Simulation summary

oxygen-deficient, strontium-doped HfO2 in the polar Pca21 structure (compensating vacancies on 3.12% of O sites, dopants on 6.25% of cation sites and filling adjacent cation layers one by one along the c axis) (stress-free, Hf30Sr2O62 cell, uniform polarization reversal with oxygen crossing the cation planes, through Pbcm) was studied in r2SCAN (remark: the same calculation in r2SCAN+rVV10 missed its lab check; real films switch at far lower fields), where its E_c,int from the path's maximum slope, forward direction equals 21.3 MV/cm and its intrinsic coercive field from the maximum slope of the switching path, backward equals 20.2 MV/cm.
Within r2SCAN+rVV10, wurtzite-structure ZnS with 33.3% of its cation sites occupied by Ca (stress-free, one quasi-random Zn32Ca16S48 cell, uniform polarization reversal through the layered hexagonal structure) (remark: this method missed its lab check; real films switch at far lower fields) is found to have an E_c,int from the path's maximum slope, forward direction of 18.3 MV/cm and an intrinsic coercive field from the maximum slope of the switching path, backward of 17.7 MV/cm.
Within LDA, polar orthorhombic (Pca21) ZrO2 ((101) film at +1% biaxial strain, uniform polarization reversal with oxygen crossing the cation planes, through Pbcm) (remark: the same calculation in r2SCAN+rVV10 missed its lab check; real films switch at far lower fields) is found to have an E_c,int from the path's maximum slope, forward direction of 16.0 MV/cm and an intrinsic coercive field from the maximum slope of the switching path, backward of 15.8 MV/cm.
Within LDA, polar o-ZrO2 co-doped on the cation sublattice with Sc (9.38%) and V (9.38%) (stress-free, one quasi-random Zr26Sc3V3O64 cell, uniform polarization reversal with oxygen crossing the cation planes, through Pbcm) (remark: the same calculation in r2SCAN+rVV10 missed its lab check; real films switch at far lower fields) is found to have an E_c,int from the path's maximum slope, forward direction of 12.5 MV/cm and an intrinsic coercive field from the maximum slope of the switching path, backward of 9.4 MV/cm.
wurtzite Al0.67Sc0.33N co-doped with 4.17% C and 4.17% O on the anion sublattice (stress-free, one quasi-random Al32Sc16C2N44O2 cell, uniform polarization reversal through the layered hexagonal structure) was studied in r2SCAN (remark: the same calculation in r2SCAN+rVV10 missed its lab check; real films switch at far lower fields), where its E_c,int from the path's maximum slope, forward direction equals 13.8 MV/cm and its intrinsic coercive field from the maximum slope of the switching path, backward equals 10.2 MV/cm.
Within r2SCAN+rVV10, Pca2₁ Hf0.75Zr0.25O2 with 6.25% Si on the cation sites (stress-free, one quasi-random Hf23Zr7Si2O64 cell, uniform polarization reversal with the polar and spacer layers swapping roles) (remark: this method missed its lab check; real films switch at far lower fields) is found to have an E_c,int from the path's maximum slope, forward direction of 8.9 MV/cm and an intrinsic coercive field from the maximum slope of the switching path, backward of 11.2 MV/cm.
Within r2SCAN, orthorhombic Pca2_1 HfO2:Mg (3.12% of cation sites) with compensating vacancies on 1.56% and additional uncompensated vacancies on 1.56% of the O sites (stress-free, one quasi-random Hf31MgO62 cell, uniform polarization reversal with the polar and spacer layers swapping roles) (remark: the same calculation in r2SCAN+rVV10 missed its lab check; real films switch at far lower fields) is found to have an E_c,int from the path's maximum slope, forward direction of 16.4 MV/cm and an intrinsic coercive field from the maximum slope of the switching path, backward of 11.5 MV/cm.
Within r2SCAN+rVV10, wurtzite-type AlN with zinc substituted on 25% and tin on 25% of the cation sites (stress-free, one quasi-random Al24Zn12Sn12N48 cell, uniform polarization reversal through the layered hexagonal structure) (remark: this method missed its lab check; real films switch at far lower fields) is found to have an E_c,int from the path's maximum slope, forward direction of 29.2 MV/cm and an intrinsic coercive field from the maximum slope of the switching path, backward of 29.7 MV/cm.
polar o-Hf0.5Zr0.5O2 co-doped on the cation sublattice with Ba (3.12%) and W (3.12%) (stress-free, one quasi-random Hf15Zr15BaWO64 cell, uniform polarization reversal through the tetragonal structure) was studied in r2SCAN+rVV10 (remark: this method missed its lab check; the tetragonal structure is no minimum here, so the path may pass by others; real films switch at far lower fields), where its E_c,int from the path's maximum slope, forward direction equals 9.4 MV/cm and its intrinsic coercive field from the maximum slope of the switching path, backward equals 10.1 MV/cm.
polar orthorhombic (Pca21) HfO2 with Se on 1.56% of the anion sites (stress-free, Hf32O63Se cell, uniform polarization reversal through the tetragonal structure) was studied in PBEsol (remark: the same calculation in r2SCAN+rVV10 missed its lab check; the tetragonal structure is no minimum here, so the path may pass by others; real films switch at far lower fields), where its E_c,int from the path's maximum slope, forward direction equals 15.5 MV/cm and its intrinsic coercive field from the maximum slope of the switching path, backward equals 15.5 MV/cm.
polar o-Hf0.5Zr0.5O2 co-doped on the cation sublattice with Ga (3.12%) and P (3.12%) (stress-free, one quasi-random Hf15Zr15GaPO64 cell, uniform polarization reversal through the tetragonal structure) was studied in LDA (remark: the same calculation in r2SCAN+rVV10 missed its lab check; the tetragonal structure is distorted; real films switch at far lower fields), where its E_c,int from the path's maximum slope, forward direction equals 15.9 MV/cm and its intrinsic coercive field from the maximum slope of the switching path, backward equals 41.3 MV/cm.
polar orthorhombic (Pca21) ZrO2 with V on 3.12% of the cation sites and N on 1.56% of the anion sites (stress-free, one quasi-random Zr31VO63N cell, uniform polarization reversal with the polar and spacer layers swapping roles) was studied in r2SCAN (remark: the same calculation in r2SCAN+rVV10 missed its lab check; real films switch at far lower fields), where its E_c,int from the path's maximum slope, forward direction equals 9.3 MV/cm and its intrinsic coercive field from the maximum slope of the switching path, backward equals 7.3 MV/cm.
Within LDA, wurtzite AlN with Mg on 25% of the cation sites and Zr on 25% of the cation sites, with the dopants filling adjacent basal planes in turn (stress-free, Al24Mg12Zr12N48 cell, uniform polarization reversal through the layered hexagonal structure) (remark: the same calculation in r2SCAN+rVV10 missed its lab check; real films switch at far lower fields) is found to have an E_c,int from the path's maximum slope, forward direction of 8.6 MV/cm and an intrinsic coercive field from the maximum slope of the switching path, backward of 8.5 MV/cm.
Within r2SCAN, wurtzite Al0.67Sc0.33N with Ca on 8.33% of the cation sites and Ti on 8.33% of the cation sites (stress-free, one quasi-random Al24Sc16Ti4Ca4N48 cell, uniform polarization reversal through the layered hexagonal structure) (remark: the same calculation in r2SCAN+rVV10 missed its lab check; real films switch at far lower fields) is found to have an E_c,int from the path's maximum slope, forward direction of 9.5 MV/cm and an intrinsic coercive field from the maximum slope of the switching path, backward of 7.8 MV/cm.
oxygen-deficient ferroelectric o-phase HfO2 (Pca2_1), uncompensated, O-site vacancy fraction 3.12% ((001) film at -2% biaxial strain, Hf32O62 cell, uniform polarization reversal with the polar and spacer layers swapping roles) was studied in LDA (remark: the same calculation in r2SCAN+rVV10 missed its lab check; real films switch at far lower fields), where its E_c,int from the path's maximum slope, forward direction equals 19.0 MV/cm and its intrinsic coercive field from the maximum slope of the switching path, backward equals 15.7 MV/cm.
Within r2SCAN, wurtzite-type AlN with zinc substituted on 4.17% and germanium on 4.17% of the cation sites (stress-free, one quasi-random Al44Zn2Ge2N48 cell, uniform polarization reversal through the layered hexagonal structure) (remark: the same calculation in r2SCAN+rVV10 missed its lab check; real films switch at far lower fields) is found to have an E_c,int from the path's maximum slope, forward direction of 34.2 MV/cm and an intrinsic coercive field from the maximum slope of the switching path, backward of 35.2 MV/cm.
Within LDA, wurtzite-type Al0.67Sc0.33N with zinc substituted on 8.33% and hafnium on 8.33% of the cation sites (stress-free, one quasi-random Al24Sc16Hf4Zn4N48 cell, uniform polarization reversal through the layered hexagonal structure) (remark: the same calculation in r2SCAN+rVV10 missed its lab check; real films switch at far lower fields) is found to have an E_c,int from the path's maximum slope, forward direction of 3.3 MV/cm and an intrinsic coercive field from the maximum slope of the switching path, backward of 1.9 MV/cm.
polar orthorhombic (Pca21) HfO2 with La on 6.25% of the cation sites and compensating vacancies on 1.56% of the O sites ((001) film at -1% biaxial strain, one quasi-random Hf30La2O63 cell, uniform polarization reversal through the tetragonal structure) was studied in r2SCAN+rVV10 (remark: this method missed its lab check; the tetragonal structure is distorted; real films switch at far lower fields), where its E_c,int from the path's maximum slope, forward direction equals 20.8 MV/cm and its intrinsic coercive field from the maximum slope of the switching path, backward equals 8.9 MV/cm.
Within r2SCAN+rVV10, wurtzite-structure Al0.67Sc0.33N with 16.7% of its cation sites occupied by Y ((0001) film at -1% biaxial strain, one quasi-random Al24Sc16Y8N48 cell, uniform polarization reversal through the layered hexagonal structure) (remark: this method missed its lab check; real films switch at far lower fields) is found to have an E_c,int from the path's maximum slope, forward direction of 20.8 MV/cm and an intrinsic coercive field from the maximum slope of the switching path, backward of 21.2 MV/cm.
polar orthorhombic (Pca21) HfO2 with Nd on 6.25% of the cation sites and compensating vacancies on 1.56% of the O sites ((001) film at 0% biaxial strain, one quasi-random Hf30Nd2O63 cell, uniform polarization reversal with oxygen crossing the cation planes, through Pbcm) was studied in LDA (remark: the same calculation in r2SCAN+rVV10 missed its lab check; real films switch at far lower fields), where its E_c,int from the path's maximum slope, forward direction equals 19.0 MV/cm and its intrinsic coercive field from the maximum slope of the switching path, backward equals 18.5 MV/cm.
polar orthorhombic ZrO2 (No. 29) with 3.12% of the anions replaced by N and 1.56% of the O sites vacant to balance charge ((111) film at +2% biaxial strain, Zr32O61N2 cell, uniform polarization reversal with oxygen crossing the cation planes, through Pbcm) was studied in PBEsol (remark: the same calculation in r2SCAN+rVV10 missed its lab check; real films switch at far lower fields), where its E_c,int from the path's maximum slope, forward direction equals 15.9 MV/cm and its intrinsic coercive field from the maximum slope of the switching path, backward equals 15.0 MV/cm.
wurtzite-structure GaN with 33.3% of its cation sites occupied by Lu ((0001) film at -2% biaxial strain, one quasi-random Ga32Lu16N48 cell, uniform polarization reversal through the layered hexagonal structure) was studied in r2SCAN+rVV10 (remark: this method missed its lab check; real films switch at far lower fields), where its E_c,int from the path's maximum slope, forward direction equals 36.4 MV/cm and its intrinsic coercive field from the maximum slope of the switching path, backward equals 38.3 MV/cm.
Within LDA, polar orthorhombic (Pca21) Hf0.5Zr0.5O2 with Zn on 3.12% of the cation sites and compensating vacancies on 1.56% of the O sites ((111) film at 0% biaxial strain, one quasi-random Zr16Hf15ZnO63 cell, uniform polarization reversal with oxygen crossing the cation planes, through Pbcm) (remark: the same calculation in r2SCAN+rVV10 missed its lab check; real films switch at far lower fields) is found to have an E_c,int from the path's maximum slope, forward direction of 16.8 MV/cm and an intrinsic coercive field from the maximum slope of the switching path, backward of 16.3 MV/cm.
polar o-ZrO2 co-doped on the cation sublattice with La (6.25%) and Nb (6.25%) ((001) film at 0% biaxial strain, one quasi-random Zr28La2Nb2O64 cell, uniform polarization reversal with oxygen crossing the cation planes, through Pbcm) was studied in LDA (remark: the same calculation in r2SCAN+rVV10 missed its lab check; real films switch at far lower fields), where its E_c,int from the path's maximum slope, forward direction equals 14.4 MV/cm and its intrinsic coercive field from the maximum slope of the switching path, backward equals 14.3 MV/cm.
polar orthorhombic (Pca21) HfO2 with S on 6.25% of the anion sites (stress-free, Hf32O60S4 cell, uniform polarization reversal with oxygen crossing the cation planes, through Pbcm) was studied in r2SCAN (remark: the same calculation in r2SCAN+rVV10 missed its lab check; real films switch at far lower fields), where its E_c,int from the path's maximum slope, forward direction equals 12.7 MV/cm and its intrinsic coercive field from the maximum slope of the switching path, backward equals 12.7 MV/cm.
Within r2SCAN, wurtzite ZnO with Be on 8.33% of the cation sites ((0001) film at -2% biaxial strain, one quasi-random Zn44Be4O48 cell, uniform polarization reversal through the layered hexagonal structure) (remark: the same calculation in r2SCAN+rVV10 missed its lab check; real films switch at far lower fields) is found to have an E_c,int from the path's maximum slope, forward direction of 39.5 MV/cm and an intrinsic coercive field from the maximum slope of the switching path, backward of 40.1 MV/cm.
Within PBEsol, polar orthorhombic (Pca21) Hf0.5Zr0.5O2 with Be on 3.12% of the cation sites and compensating vacancies on 1.56% of the O sites ((001) film at -2% biaxial strain, one quasi-random Zr16Hf15BeO63 cell, uniform polarization reversal with oxygen crossing the cation planes, through Pbcm) (remark: the same calculation in r2SCAN+rVV10 missed its lab check; real films switch at far lower fields) is found to have an E_c,int from the path's maximum slope, forward direction of 17.6 MV/cm and an intrinsic coercive field from the maximum slope of the switching path, backward of 17.9 MV/cm.
wurtzite-type AlN with zinc substituted on 8.33% and titanium on 8.33% of the cation sites ((0001) film at -2% biaxial strain, one quasi-random Al40Zn4Ti4N48 cell, uniform polarization reversal through the layered hexagonal structure) was studied in r2SCAN (remark: the same calculation in r2SCAN+rVV10 missed its lab check; real films switch at far lower fields), where its E_c,int from the path's maximum slope, forward direction equals 40.7 MV/cm and its intrinsic coercive field from the maximum slope of the switching path, backward equals 40.4 MV/cm.
Within LDA, polar orthorhombic (Pca21) Hf0.25Zr0.75O2 with Sr on 6.25% of the cation sites and compensating vacancies on 3.12% of the O sites (stress-free, one quasi-random Zr23Hf7Sr2O62 cell, uniform polarization reversal with oxygen crossing the cation planes, through Pbcm) (remark: the same calculation in r2SCAN+rVV10 missed its lab check; real films switch at far lower fields) is found to have an E_c,int from the path's maximum slope, forward direction of 16.9 MV/cm and an intrinsic coercive field from the maximum slope of the switching path, backward of 16.8 MV/cm.
Within r2SCAN+rVV10, polar orthorhombic HfO2 (space group Pca2_1) with 6.25% of the cations replaced by Al and 3.12% of the anions replaced by H (stress-free, one quasi-random Hf30Al2O62H2 cell, uniform polarization reversal through the tetragonal structure) (remark: this method missed its lab check; the tetragonal structure is distorted; real films switch at far lower fields) is found to have an E_c,int from the path's maximum slope, forward direction of 16.6 MV/cm and an intrinsic coercive field from the maximum slope of the switching path, backward of 11.2 MV/cm.
wurtzite Al0.75Sc0.25N co-doped with 4.17% C and 4.17% O on the anion sublattice (stress-free, one quasi-random Al36Sc12C2N44O2 cell, uniform polarization reversal through the layered hexagonal structure) was studied in PBEsol (remark: the same calculation in r2SCAN+rVV10 missed its lab check; real films switch at far lower fields), where its E_c,int from the path's maximum slope, forward direction equals 11.6 MV/cm and its intrinsic coercive field from the maximum slope of the switching path, backward equals 12.0 MV/cm.
Within r2SCAN+rVV10, gallium-doped ZrO2 in the polar Pca2_1 phase, Ga on 6.25% of cation sites with compensating V_O on 1.56% of O sites ((001) film at -1% biaxial strain, one quasi-random Zr30Ga2O63 cell, uniform polarization reversal with the polar and spacer layers swapping roles) (remark: this method missed its lab check; real films switch at far lower fields) is found to have an E_c,int from the path's maximum slope, forward direction of 6.8 MV/cm and an intrinsic coercive field from the maximum slope of the switching path, backward of 3.7 MV/cm.